Simulation summary

r2SCAN predicts that a B$_{Ga}$ center in zinc-blende GaP in F-43m has a boron Bader net charge at a total defect charge of 0 of 0.53 e.